* dried amorphous SiO$_{2}$ substrate with exposed, strained silicon sites and 1.4 × 10¹⁴ free OH groups per cm², O atom (in C3H9HfO3; bonded to C and Hf; accepting an H bond from O; one of 2 alike) of reacted Hf(OMe)4 (split into C3H9HfO3 (on O and Si) and CH3O (on Si)), at a coverage of 0.69/nm²: r2SCAN ΔSCF on r2SCAN+rVV10 geometries (remark: its lab check passed, but had no case like this; one small patch, and a learned potential made the glass; the surface is metastable, as it has a lower form; other products may be lower) O 1s binding energy (referenced to the vacuum level of the adsorbate-free surface, calibrated to one measured line) 536.57 eV, E$_{B}$(O 1s) − E$_{B}$(substrate O 1s) -1.60 eV, initial-state term of ΔE$_{B}$(O 1s) relative to the substrate line -1.04 eV, O 1s core-level shift from the substrate line (final-state part only) -0.56 eV